Relaxed structures from a DFT study of these cases:
- tricarbonyl(trimethylenemethane)ruthenium adsorbed on a full inhibitor layer of imidazole (bound by imidazole → C3H3N2* + ½ H2; 4.4 per nm²) on bare Ru(0001)
- the reaction Ru(tmm)(CO)3 → C7H5O3Ru* + H* (by C-H scission; Ru(tmm)(CO)3 = tricarbonyl(trimethylenemethane)ruthenium) at a full inhibitor layer of imidazole (bound by imidazole → C3H3N2* + ½ H2; 4.4 per nm²) on bare Ru(0001)
- the reaction [C3H3N2]* + Ru(tmm)(CO)3 → [C3H3N2]Ru(tmm)(CO)2* + CO (Ru(tmm)(CO)3 = tricarbonyl(trimethylenemethane)ruthenium) at a full inhibitor layer of imidazole (bound by imidazole → C3H3N2* + ½ H2; 4.4 per nm²) on bare Ru(0001)
- the reaction Ru(tmm)(CO)3 → Ru(tmm)(CO)2* + CO* (Ru(tmm)(CO)3 = tricarbonyl(trimethylenemethane)ruthenium) at a full inhibitor layer of imidazole (bound by imidazole → C3H3N2* + ½ H2; 4.4 per nm²) on bare Ru(0001)
- tricarbonyl(trimethylenemethane)ruthenium adsorbed on a full inhibitor layer of imidazole (bound by imidazole → C3H3N2* + ½ H2; 4.4 per nm²), less one molecule per cell, on bare Ru(0001)
- the reaction Ru(tmm)(CO)3 → C7H5O3Ru* + H* (by C-H scission; Ru(tmm)(CO)3 = tricarbonyl(trimethylenemethane)ruthenium) at a full inhibitor layer of imidazole (bound by imidazole → C3H3N2* + ½ H2; 4.4 per nm²), less one molecule per cell, on bare Ru(0001)
- the reaction Ru(tmm)(CO)3 → Ru(tmm)(CO)2* + CO* (Ru(tmm)(CO)3 = tricarbonyl(trimethylenemethane)ruthenium) at a full inhibitor layer of imidazole (bound by imidazole → C3H3N2* + ½ H2; 4.4 per nm²), less one molecule per cell, on bare Ru(0001)
- the reaction [C3H3N2]* + Ru(tmm)(CO)3 → [C3H3N2]Ru(tmm)(CO)2* + CO (Ru(tmm)(CO)3 = tricarbonyl(trimethylenemethane)ruthenium) at a full inhibitor layer of imidazole (bound by imidazole → C3H3N2* + ½ H2; 4.4 per nm²), less one molecule per cell, on bare Ru(0001)

They can include metastable forms and reference structures, such as a clean host or a free molecule. Learned potentials proposed many of the starting structures, and made any amorphous part.

A slab (C27H27N14O2Ru101), relaxed in r2SCAN+rVV10 with the first 50 atoms held:
171
Lattice="13.485 0 0 -6.7425 11.6784 0 0 0 27.5" pbc="T T F"
Ru 0 1.557 6
Ru 2.697 1.557 6
Ru 5.394 1.557 6
Ru 8.091 1.557 6
Ru 10.788 1.557 6
Ru -1.349 3.893 6
Ru 1.348 3.893 6
Ru 4.045 3.893 6
Ru 6.742 3.893 6
Ru 9.439 3.893 6
Ru -2.697 6.229 6
Ru 0 6.229 6
Ru 2.697 6.229 6
Ru 5.394 6.229 6
Ru 8.091 6.229 6
Ru -4.046 8.564 6
Ru -1.349 8.564 6
Ru 1.348 8.564 6
Ru 4.045 8.564 6
Ru 6.742 8.564 6
Ru -5.394 10.9 6
Ru -2.697 10.9 6
Ru 0 10.9 6
Ru 2.697 10.9 6
Ru 5.394 10.9 6
Ru 1.348 0.779 8.126
Ru 4.045 0.779 8.126
Ru 6.742 0.779 8.126
Ru 9.439 0.779 8.126
Ru 12.136 0.779 8.126
Ru 0 3.114 8.126
Ru 2.697 3.114 8.126
Ru 5.394 3.114 8.126
Ru 8.091 3.114 8.126
Ru 10.788 3.114 8.126
Ru -1.349 5.45 8.126
Ru 1.348 5.45 8.126
Ru 4.045 5.45 8.126
Ru 6.742 5.45 8.126
Ru 9.439 5.45 8.126
Ru -2.697 7.786 8.126
Ru 0 7.786 8.126
Ru 2.697 7.786 8.126
Ru 5.394 7.786 8.126
Ru 8.091 7.786 8.126
Ru -4.046 10.121 8.126
Ru -1.349 10.121 8.126
Ru 1.348 10.121 8.126
Ru 4.045 10.121 8.126
Ru 6.742 10.121 8.126
Ru -0.001 1.553 10.249
Ru 2.694 1.562 10.235
Ru 5.396 1.553 10.247
Ru 10.778 1.559 10.246
Ru 1.352 3.892 10.249
Ru 8.1 6.226 10.243
Ru -4.036 8.572 10.245
Ru -1.346 8.572 10.25
Ru 1.353 8.571 10.249
Ru 6.749 8.565 10.24
Ru 8.086 1.556 10.266
Ru -1.351 3.892 10.263
Ru 4.038 3.891 10.252
Ru 6.745 3.889 10.252
Ru 9.438 3.882 10.266
Ru -2.689 6.229 10.255
Ru 0.003 6.227 10.259
Ru 2.703 6.229 10.258
Ru 5.395 6.242 10.263
Ru 4.042 8.57 10.25
Ru -5.388 10.897 10.253
Ru -2.689 10.892 10.255
Ru 0.003 10.894 10.27
Ru 2.688 10.897 10.28
Ru 5.391 10.891 10.261
Ru 1.339 0.766 12.261
Ru 4.024 0.811 12.296
Ru 6.76 0.768 12.282
Ru 9.404 0.795 12.318
Ru 12.151 0.773 12.271
Ru -0.014 3.083 12.293
Ru 5.368 3.093 12.298
Ru 10.789 3.068 12.33
Ru 9.477 5.436 12.277
Ru -1.364 5.456 12.29
Ru 1.387 5.466 12.321
Ru 4.054 5.475 12.281
Ru 6.77 5.481 12.285
Ru -2.686 7.722 12.309
Ru 0.014 7.783 12.271
Ru 2.699 7.768 12.275
Ru 8.095 7.786 12.255
Ru -4.028 10.117 12.335
Ru -1.368 10.09 12.336
Ru 4.036 10.114 12.321
Ru 6.781 10.119 12.323
Ru 2.668 3.127 12.351
Ru 8.047 3.13 12.373
Ru 5.407 7.807 12.368
Ru 1.344 10.082 12.363
H 10.069 0.471 14.233
N 10.738 2.559 14.341
C 0.287 4.526 14.334
C 5.616 4.634 14.269
N -2.735 7.09 14.284
N 3.82 0.569 14.416
N 0.222 3.154 14.4
N 5.582 3.266 14.4
N 1.547 5.051 14.426
N 6.856 5.194 14.39
H 8.651 6.572 14.358
N 1.304 9.67 14.395
N 6.655 9.737 14.448
N 4.344 9.862 14.431
N -1.883 10.181 14.447
C 5.541 10.526 14.385
C -3.905 11.251 14.448
C -1.752 11.536 14.385
C 1.559 2.766 14.469
C 6.934 2.914 14.504
C 2.383 3.909 14.489
C 7.721 4.086 14.49
H 4.732 5.246 14.472
H 1.525 7.509 14.526
C 6.132 8.421 14.483
C 4.719 8.507 14.483
C -3.284 9.988 14.487
H 5.938 0.337 14.605
H -0.58 5.138 14.575
H 5.596 11.591 14.621
C 10.014 1.459 14.734
H 1.83 1.789 14.831
H -4.919 11.456 14.77
H 7.231 1.969 14.934
H 8.699 4.212 14.933
C 9.596 6.65 14.892
H 6.726 7.61 14.886
H 4.02 7.784 14.881
H -3.698 9.087 14.91
H 3.352 3.954 14.961
C 1.445 8.471 15.026
H -0.813 7.514 15.151
H 1.216 11.65 15.214
C -1.817 7.148 15.303
C 10.758 3.366 15.437
H -2.259 4.336 15.445
C 1.249 10.593 15.398
N 9.579 1.532 15.99
N 9.722 6.441 16.19
C 10.052 2.725 16.439
N 1.477 8.597 16.355
C -2.461 6.754 16.458
C 1.352 9.937 16.595
O 4.295 5.768 16.663
C 3.35 6.308 17.066
O 0.036 4.779 17.244
H 9.864 3.071 17.444
C 0.69 5.721 17.391
H -2.055 6.689 17.455
H 1.365 10.35 17.588
Ru 1.869 7.099 17.87
H 2.831 9.534 19.058
C 2.995 8.481 19.251
H 0.37 9.09 19.294
H 4.023 8.188 19.426
C 0.617 8.052 19.488
C 2.215 6.297 19.877
H -0.193 7.435 19.859
C 1.954 7.71 19.85
H 3.23 5.963 20.057
H 1.436 5.634 20.235

A slab (C25H24N12O3Ru101), relaxed in r2SCAN+rVV10 with the first 50 atoms held:
165
Lattice="13.485 0 0 -6.7425 11.6784 0 0 0 27.5" pbc="T T F"
Ru 0 1.557 6
Ru 2.697 1.557 6
Ru 5.394 1.557 6
Ru 8.091 1.557 6
Ru 10.788 1.557 6
Ru -1.349 3.893 6
Ru 1.348 3.893 6
Ru 4.045 3.893 6
Ru 6.742 3.893 6
Ru 9.439 3.893 6
Ru -2.697 6.229 6
Ru 0 6.229 6
Ru 2.697 6.229 6
Ru 5.394 6.229 6
Ru 8.091 6.229 6
Ru -4.046 8.564 6
Ru -1.349 8.564 6
Ru 1.348 8.564 6
Ru 4.045 8.564 6
Ru 6.742 8.564 6
Ru -5.394 10.9 6
Ru -2.697 10.9 6
Ru 0 10.9 6
Ru 2.697 10.9 6
Ru 5.394 10.9 6
Ru 1.348 0.779 8.126
Ru 4.045 0.779 8.126
Ru 6.742 0.779 8.126
Ru 9.439 0.779 8.126
Ru 12.136 0.779 8.126
Ru 0 3.114 8.126
Ru 2.697 3.114 8.126
Ru 5.394 3.114 8.126
Ru 8.091 3.114 8.126
Ru 10.788 3.114 8.126
Ru -1.349 5.45 8.126
Ru 1.348 5.45 8.126
Ru 4.045 5.45 8.126
Ru 6.742 5.45 8.126
Ru 9.439 5.45 8.126
Ru -2.697 7.786 8.126
Ru 0 7.786 8.126
Ru 2.697 7.786 8.126
Ru 5.394 7.786 8.126
Ru 8.091 7.786 8.126
Ru -4.046 10.121 8.126
Ru -1.349 10.121 8.126
Ru 1.348 10.121 8.126
Ru 4.045 10.121 8.126
Ru 6.742 10.121 8.126
Ru 2.693 1.564 10.238
Ru -2.691 6.229 10.248
Ru 8.093 6.222 10.249
Ru -4.039 8.567 10.244
Ru 1.356 8.572 10.241
Ru 6.749 8.563 10.234
Ru 0.001 1.552 10.254
Ru 5.397 1.561 10.25
Ru 8.094 1.554 10.26
Ru 10.783 1.556 10.253
Ru -1.352 3.89 10.262
Ru 1.346 3.89 10.252
Ru 4.04 3.892 10.256
Ru 6.748 3.892 10.254
Ru 9.435 3.873 10.264
Ru 0.003 6.226 10.26
Ru 2.705 6.227 10.262
Ru 5.4 6.233 10.27
Ru -1.343 8.576 10.254
Ru 4.042 8.567 10.253
Ru -5.388 10.902 10.251
Ru -2.689 10.899 10.252
Ru -0.001 10.9 10.264
Ru 2.697 10.904 10.258
Ru 5.394 10.892 10.255
Ru 1.338 0.766 12.266
Ru 4.027 0.812 12.3
Ru 6.782 0.772 12.281
Ru 9.441 0.794 12.298
Ru 12.119 0.781 12.289
Ru -0.038 3.069 12.314
Ru 5.374 3.101 12.311
Ru 10.77 3.058 12.294
Ru -1.366 5.448 12.284
Ru 9.496 5.43 12.297
Ru 1.376 5.46 12.316
Ru 4.054 5.473 12.279
Ru 6.787 5.461 12.322
Ru -2.673 7.748 12.298
Ru 0.02 7.798 12.27
Ru 2.702 7.776 12.28
Ru 8.087 7.792 12.259
Ru -4.026 10.115 12.326
Ru -1.365 10.099 12.334
Ru 1.355 10.123 12.334
Ru 4.04 10.132 12.325
Ru 6.789 10.114 12.312
Ru 2.663 3.13 12.359
Ru 8.097 3.101 12.404
Ru 5.413 7.796 12.37
H 9.036 6.071 14.169
C 5.724 4.604 14.345
N -2.57 7.107 14.282
H 1.432 7.519 14.262
N 1.336 9.694 14.345
N 3.84 0.55 14.416
N 0.215 3.129 14.438
N 5.61 3.235 14.424
C 0.225 4.502 14.35
N 1.466 5.077 14.427
N 6.678 9.748 14.432
N 4.364 9.805 14.413
C 5.538 10.505 14.359
C -3.908 11.256 14.436
C -1.748 11.488 14.396
C 1.574 2.789 14.478
C 6.941 2.809 14.513
C 7.8 3.926 14.534
C 2.347 3.97 14.481
N 6.993 5.093 14.456
H 4.87 5.254 14.545
C -3.395 6.027 14.531
C 6.196 8.419 14.469
C 4.778 8.456 14.475
C -3.318 9.978 14.475
N -1.911 10.139 14.454
H 5.954 0.259 14.618
H -0.67 5.074 14.595
H 5.563 11.568 14.6
H -4.92 11.489 14.744
H 1.892 1.834 14.859
H 7.173 1.826 14.892
H 3.322 4.061 14.932
H 6.824 7.625 14.86
H 4.101 7.731 14.908
C 1.434 8.432 14.868
H -3.75 9.08 14.884
H 8.773 3.984 15.006
H 11.522 1.99 15.229
C -1.731 7.165 15.343
H 1.323 11.586 15.327
H 10.163 0.739 15.377
H -0.953 7.906 15.428
C 1.344 10.514 15.432
N -3.126 5.422 15.698
C 10.794 1.482 15.857
C -2.09 6.128 16.205
N 1.492 8.403 16.191
C 1.435 9.714 16.556
O 1.108 0.805 16.996
C 10.325 2.157 17.027
H -1.437 3.461 17.068
H -1.644 5.886 17.158
C 0.004 0.771 17.306
H 8.818 0.658 17.461
O 4.637 9.389 17.507
H 1.467 10.009 17.594
C 4.706 10.526 17.599
C 11.314 2.955 17.681
Ru 11.654 0.749 17.805
C 9.495 1.383 17.894
H 11.069 3.421 18.628
H 9.201 1.803 18.848
C 11.938 0.689 19.693
O 12.089 0.701 20.826

A slab (C25H24N12O3Ru101), relaxed in r2SCAN+rVV10 with the first 50 atoms held:
165
Lattice="13.485 0 0 -6.7425 11.6784 0 0 0 27.5" pbc="T T F"
Ru 0 1.557 6
Ru 2.697 1.557 6
Ru 5.394 1.557 6
Ru 8.091 1.557 6
Ru 10.788 1.557 6
Ru -1.349 3.893 6
Ru 1.348 3.893 6
Ru 4.045 3.893 6
Ru 6.742 3.893 6
Ru 9.439 3.893 6
Ru -2.697 6.229 6
Ru 0 6.229 6
Ru 2.697 6.229 6
Ru 5.394 6.229 6
Ru 8.091 6.229 6
Ru -4.046 8.564 6
Ru -1.349 8.564 6
Ru 1.348 8.564 6
Ru 4.045 8.564 6
Ru 6.742 8.564 6
Ru -5.394 10.9 6
Ru -2.697 10.9 6
Ru 0 10.9 6
Ru 2.697 10.9 6
Ru 5.394 10.9 6
Ru 1.348 0.779 8.126
Ru 4.045 0.779 8.126
Ru 6.742 0.779 8.126
Ru 9.439 0.779 8.126
Ru 12.136 0.779 8.126
Ru 0 3.114 8.126
Ru 2.697 3.114 8.126
Ru 5.394 3.114 8.126
Ru 8.091 3.114 8.126
Ru 10.788 3.114 8.126
Ru -1.349 5.45 8.126
Ru 1.348 5.45 8.126
Ru 4.045 5.45 8.126
Ru 6.742 5.45 8.126
Ru 9.439 5.45 8.126
Ru -2.697 7.786 8.126
Ru 0 7.786 8.126
Ru 2.697 7.786 8.126
Ru 5.394 7.786 8.126
Ru 8.091 7.786 8.126
Ru -4.046 10.121 8.126
Ru -1.349 10.121 8.126
Ru 1.348 10.121 8.126
Ru 4.045 10.121 8.126
Ru 6.742 10.121 8.126
Ru 2.695 1.556 10.239
Ru 5.398 1.559 10.247
Ru 1.339 3.885 10.238
Ru 9.44 3.888 10.244
Ru 2.703 6.22 10.244
Ru 1.335 8.577 10.236
Ru 6.749 8.563 10.233
Ru -5.389 10.9 10.249
Ru -0.005 1.553 10.254
Ru 8.093 1.561 10.262
Ru 10.779 1.559 10.255
Ru -1.344 3.885 10.25
Ru 4.05 3.894 10.25
Ru 6.748 3.891 10.252
Ru -2.687 6.224 10.25
Ru 0.01 6.226 10.265
Ru 5.391 6.235 10.276
Ru 8.093 6.222 10.26
Ru -4.044 8.567 10.262
Ru -1.349 8.563 10.258
Ru 4.044 8.569 10.261
Ru -2.693 10.893 10.252
Ru -0.003 10.899 10.264
Ru 2.702 10.91 10.26
Ru 5.389 10.896 10.252
Ru 1.325 0.769 12.268
Ru 4.032 0.798 12.302
Ru 6.781 0.774 12.274
Ru 9.438 0.8 12.306
Ru 12.11 0.791 12.293
Ru -0.039 3.114 12.331
Ru 2.708 3.092 12.287
Ru 5.405 3.092 12.318
Ru 10.784 3.063 12.281
Ru -1.379 5.445 12.292
Ru 1.364 5.413 12.316
Ru 9.454 5.447 12.269
Ru 4.026 5.471 12.285
Ru 6.756 5.472 12.31
Ru -2.721 7.736 12.308
Ru 0.061 7.795 12.323
Ru 2.677 7.77 12.264
Ru 8.091 7.777 12.277
Ru -4.033 10.127 12.345
Ru -1.365 10.098 12.328
Ru 4.043 10.127 12.344
Ru 6.778 10.128 12.304
Ru 1.361 10.163 12.335
Ru 8.1 3.105 12.394
Ru 5.403 7.802 12.36
H 2.217 7.612 14.126
C 1.178 8.097 14.234
N -1.946 5.633 14.276
H -1.969 7.779 14.333
N 1.225 9.517 14.289
N 3.786 0.542 14.426
C 1.455 2.608 14.4
N 5.817 3.162 14.44
N 0.361 3.437 14.413
C 5.684 4.521 14.364
N 6.856 5.23 14.432
C 6.318 8.5 14.441
N 6.652 9.864 14.416
N -1.864 10.179 14.435
C 5.431 10.496 14.383
C -1.769 11.546 14.37
C 7.219 2.962 14.489
C 2.649 3.376 14.475
C 7.849 4.234 14.474
C 0.921 4.715 14.483
N 2.272 4.725 14.542
C 4.906 8.372 14.482
N 4.344 9.678 14.461
C -3.26 9.952 14.475
C -3.916 11.197 14.457
H 5.905 0.386 14.584
H 1.335 1.556 14.627
H 4.733 5.006 14.584
C -2.487 6.858 14.644
H 5.351 11.557 14.625
H 3.607 3.032 14.837
H 0.35 5.575 14.806
H 7.04 7.758 14.769
H -4.927 11.36 14.801
H 7.614 2.064 14.944
H 8.819 4.485 14.879
H 4.349 7.565 14.939
H -3.656 9.037 14.882
H -2.053 3.727 15.206
C -2.334 4.771 15.235
H 10.133 1.755 15.324
N 0.653 7.602 15.431
C 0.715 9.859 15.454
H 3.127 11.615 15.477
C -3.165 6.644 15.845
H 0.574 10.885 15.755
C 9.907 0.907 15.964
C 0.365 8.669 16.147
N -3.06 5.342 16.204
H -3.672 7.361 16.474
C 9.125 1.12 17.146
H -0.104 8.596 17.119
H 9.572 3.257 17.246
O -0.141 2.836 17.343
C -1.002 2.105 17.517
O 5.813 9.942 17.507
H 2.235 10.668 17.558
C 5.271 10.94 17.65
C 9.344 2.363 17.816
Ru 11.046 0.893 17.91
C 2.271 11.655 18.002
H 8.87 2.52 18.777
H 8.526 0.089 18.963
C 11.299 0.987 19.799
O 11.404 1.043 20.937

A slab (C18H18N12Ru100), relaxed in r2SCAN+rVV10 with the first 50 atoms held:
148
Lattice="13.485 0 0 -6.7425 11.6784 0 0 0 25" pbc="T T F"
Ru 0 1.557 6
Ru 2.697 1.557 6
Ru 5.394 1.557 6
Ru 8.091 1.557 6
Ru 10.788 1.557 6
Ru -1.349 3.893 6
Ru 1.348 3.893 6
Ru 4.045 3.893 6
Ru 6.742 3.893 6
Ru 9.439 3.893 6
Ru -2.697 6.229 6
Ru 0 6.229 6
Ru 2.697 6.229 6
Ru 5.394 6.229 6
Ru 8.091 6.229 6
Ru -4.046 8.564 6
Ru -1.349 8.564 6
Ru 1.348 8.564 6
Ru 4.045 8.564 6
Ru 6.742 8.564 6
Ru -5.394 10.9 6
Ru -2.697 10.9 6
Ru 0 10.9 6
Ru 2.697 10.9 6
Ru 5.394 10.9 6
Ru 1.348 0.779 8.126
Ru 4.045 0.779 8.126
Ru 6.742 0.779 8.126
Ru 9.439 0.779 8.126
Ru 12.136 0.779 8.126
Ru 0 3.114 8.126
Ru 2.697 3.114 8.126
Ru 5.394 3.114 8.126
Ru 8.091 3.114 8.126
Ru 10.788 3.114 8.126
Ru -1.349 5.45 8.126
Ru 1.348 5.45 8.126
Ru 4.045 5.45 8.126
Ru 6.742 5.45 8.126
Ru 9.439 5.45 8.126
Ru -2.697 7.786 8.126
Ru 0 7.786 8.126
Ru 2.697 7.786 8.126
Ru 5.394 7.786 8.126
Ru 8.091 7.786 8.126
Ru -4.046 10.121 8.126
Ru -1.349 10.121 8.126
Ru 1.348 10.121 8.126
Ru 4.045 10.121 8.126
Ru 6.742 10.121 8.126
Ru 2.694 1.555 10.238
Ru 5.398 1.559 10.247
Ru 1.339 3.884 10.239
Ru 9.441 3.889 10.246
Ru 2.702 6.221 10.244
Ru 1.335 8.577 10.236
Ru 6.749 8.565 10.234
Ru -0.005 1.553 10.257
Ru 8.093 1.56 10.261
Ru 10.778 1.558 10.253
Ru -1.343 3.884 10.253
Ru 4.05 3.894 10.25
Ru 6.748 3.891 10.252
Ru -2.686 6.224 10.25
Ru 0.008 6.225 10.264
Ru 5.391 6.233 10.274
Ru 8.094 6.222 10.26
Ru -4.045 8.568 10.261
Ru -1.349 8.563 10.257
Ru 4.043 8.569 10.261
Ru -5.391 10.9 10.252
Ru -2.693 10.893 10.252
Ru -0.003 10.899 10.264
Ru 2.702 10.909 10.258
Ru 5.39 10.896 10.256
Ru 1.324 0.768 12.27
Ru 4.032 0.8 12.301
Ru 6.78 0.773 12.273
Ru 9.439 0.8 12.301
Ru 12.106 0.794 12.293
Ru -0.038 3.113 12.338
Ru 2.706 3.093 12.287
Ru 5.407 3.091 12.32
Ru 10.783 3.057 12.282
Ru -1.38 5.442 12.293
Ru 1.365 5.414 12.317
Ru 9.457 5.449 12.271
Ru 4.025 5.47 12.282
Ru 6.755 5.473 12.308
Ru -2.72 7.737 12.309
Ru 0.057 7.796 12.322
Ru 2.676 7.77 12.262
Ru 8.089 7.779 12.278
Ru -4.033 10.127 12.346
Ru -1.364 10.098 12.328
Ru 4.042 10.126 12.346
Ru 6.777 10.129 12.311
Ru 1.363 10.162 12.335
Ru 8.1 3.102 12.389
Ru 5.402 7.8 12.351
H 2.185 7.599 14.123
C 1.156 8.103 14.236
N -1.97 5.637 14.272
H -1.958 7.784 14.29
N 1.24 9.521 14.292
N 3.796 0.549 14.426
C 1.456 2.616 14.408
N 5.835 3.161 14.444
N 0.357 3.44 14.434
C 5.684 4.518 14.362
N 6.847 5.244 14.428
C 6.322 8.502 14.439
N 6.629 9.871 14.432
N -1.854 10.186 14.436
C 5.394 10.479 14.408
C -1.759 11.552 14.37
C 7.241 2.983 14.49
C 2.647 3.389 14.468
C 7.852 4.263 14.471
C 0.912 4.72 14.489
N 2.265 4.738 14.535
C 4.912 8.345 14.474
N 4.326 9.64 14.466
C -3.251 9.959 14.474
C -3.907 11.204 14.457
H 5.916 0.391 14.581
H 1.344 1.564 14.634
H 4.727 4.992 14.582
C -2.512 6.877 14.595
H 5.292 11.538 14.638
H 3.606 3.05 14.833
H 0.34 5.58 14.808
H 7.059 7.768 14.751
H -4.917 11.368 14.802
H 7.648 2.093 14.95
H 8.821 4.527 14.87
H 4.369 7.524 14.922
H -3.645 9.045 14.884
H -2.1 3.76 15.261
C -2.363 4.809 15.258
N 0.637 7.62 15.442
C 0.768 9.874 15.468
C -3.191 6.701 15.805
H 0.668 10.904 15.777
N -3.09 5.415 16.207
C 0.392 8.692 16.163
H -3.695 7.44 16.412
H -0.06 8.631 17.144

A slab (C25H24N12O3Ru101), relaxed in r2SCAN+rVV10 with the first 50 atoms held:
165
Lattice="13.485 0 0 -6.7425 11.6784 0 0 0 27.5" pbc="T T F"
Ru 0 1.557 6
Ru 2.697 1.557 6
Ru 5.394 1.557 6
Ru 8.091 1.557 6
Ru 10.788 1.557 6
Ru -1.349 3.893 6
Ru 1.348 3.893 6
Ru 4.045 3.893 6
Ru 6.742 3.893 6
Ru 9.439 3.893 6
Ru -2.697 6.229 6
Ru 0 6.229 6
Ru 2.697 6.229 6
Ru 5.394 6.229 6
Ru 8.091 6.229 6
Ru -4.046 8.564 6
Ru -1.349 8.564 6
Ru 1.348 8.564 6
Ru 4.045 8.564 6
Ru 6.742 8.564 6
Ru -5.394 10.9 6
Ru -2.697 10.9 6
Ru 0 10.9 6
Ru 2.697 10.9 6
Ru 5.394 10.9 6
Ru 1.348 0.779 8.126
Ru 4.045 0.779 8.126
Ru 6.742 0.779 8.126
Ru 9.439 0.779 8.126
Ru 12.136 0.779 8.126
Ru 0 3.114 8.126
Ru 2.697 3.114 8.126
Ru 5.394 3.114 8.126
Ru 8.091 3.114 8.126
Ru 10.788 3.114 8.126
Ru -1.349 5.45 8.126
Ru 1.348 5.45 8.126
Ru 4.045 5.45 8.126
Ru 6.742 5.45 8.126
Ru 9.439 5.45 8.126
Ru -2.697 7.786 8.126
Ru 0 7.786 8.126
Ru 2.697 7.786 8.126
Ru 5.394 7.786 8.126
Ru 8.091 7.786 8.126
Ru -4.046 10.121 8.126
Ru -1.349 10.121 8.126
Ru 1.348 10.121 8.126
Ru 4.045 10.121 8.126
Ru 6.742 10.121 8.126
Ru 2.695 1.568 10.25
Ru 5.401 1.553 10.234
Ru 10.766 1.556 10.225
Ru 4.042 3.891 10.242
Ru 6.745 3.882 10.241
Ru -2.684 6.237 10.241
Ru 2.692 6.233 10.248
Ru 5.387 6.228 10.24
Ru 8.094 6.231 10.233
Ru -4.038 8.572 10.243
Ru -1.346 8.571 10.245
Ru 4.033 8.569 10.234
Ru 6.743 8.562 10.232
Ru -0.031 1.568 10.252
Ru 8.11 1.553 10.268
Ru -1.35 3.871 10.282
Ru 1.33 3.878 10.258
Ru 9.429 3.889 10.255
Ru 0.001 6.229 10.271
Ru 1.358 8.573 10.251
Ru -5.387 10.891 10.256
Ru -2.699 10.892 10.253
Ru 0.007 10.906 10.263
Ru 2.698 10.916 10.28
Ru 5.392 10.895 10.264
Ru 9.445 5.466 12.249
Ru 8.087 7.792 12.248
Ru 1.351 0.755 12.276
Ru 4.02 0.79 12.292
Ru 6.761 0.779 12.269
Ru 12.078 0.782 12.34
Ru 2.712 3.134 12.311
Ru 5.371 3.086 12.291
Ru -1.367 5.48 12.303
Ru 1.362 5.459 12.316
Ru 4.026 5.459 12.263
Ru 6.758 5.467 12.266
Ru -2.714 7.785 12.308
Ru 0.018 7.8 12.281
Ru 2.703 7.76 12.266
Ru 5.381 7.752 12.326
Ru -4.024 10.131 12.331
Ru -1.337 10.118 12.274
Ru 1.323 10.114 12.336
Ru 4.033 10.086 12.325
Ru 6.764 10.063 12.313
Ru 9.462 0.803 12.392
Ru 8.053 3.131 12.385
Ru 10.728 3.14 12.406
Ru 0.029 3.155 12.488
C -0.178 1.471 13.777
H 4.869 0.171 13.951
C -2.109 3.956 14.065
N 1.091 4.009 14.122
C 5.624 4.63 14.256
H 8.541 6.654 14.292
N -2.994 7.586 14.319
N 0.853 9.75 14.326
N -3.612 10.609 14.32
C 3.845 0.122 14.435
O 0.777 0.891 14.358
N 5.598 3.266 14.384
N 6.862 5.194 14.367
C 6.06 8.125 14.422
C 4.643 8.22 14.433
N 6.597 9.433 14.408
N 4.289 9.584 14.416
C 5.499 10.229 14.381
C 6.953 2.915 14.476
C 7.738 4.098 14.453
O -1.777 5.067 14.45
H 4.731 5.23 14.453
C 2.251 3.355 14.561
C 1.181 5.288 14.642
H 5.574 11.272 14.617
H 2.263 2.279 14.669
H 0.31 5.921 14.741
H 1.839 7.863 14.677
H 8.545 0.904 14.77
H 6.645 7.308 14.819
H 3.948 7.496 14.847
H 7.192 1.97 14.938
Ru 11.445 2.086 14.883
H 8.721 4.275 14.859
C 9.415 6.945 14.872
H 2.969 11.183 14.877
H -0.243 11.503 14.941
C 9.537 0.562 15.018
C 1.261 8.68 15.09
H -1.203 8.306 15.229
C 0.185 10.557 15.226
C 2.884 4.265 15.437
C -2.15 7.812 15.36
N 2.263 5.434 15.464
C -4.178 10.419 15.518
N 3.768 0.651 15.672
H -4.846 9.599 15.717
C -0.752 2.854 15.991
H 3.75 4.05 16.045
H 9.037 3.01 16.125
C 10.13 1.143 16.191
N 9.52 6.754 16.179
C -3.772 11.481 16.341
N 0.922 8.767 16.359
H 4.896 11.276 16.428
C 9.937 2.526 16.462
C -2.753 7.301 16.494
C 0.242 9.95 16.457
C 11.378 0.625 16.631
O -0.022 3.287 16.757
H 10.381 2.951 17.354
H -0.17 10.296 17.393
H -4.03 11.643 17.378
H 11.814 1.047 17.528
H -2.374 7.299 17.504
